Calculated properties

| Crystal | Symmetry | System | Method | E_vac − E_CBM [eV] |
|---|---|---|---|---|
| (0 1 0)-oriented Ge₂STe surface | Cm | 4.0 Å thin film | rSCAN | 4.0 |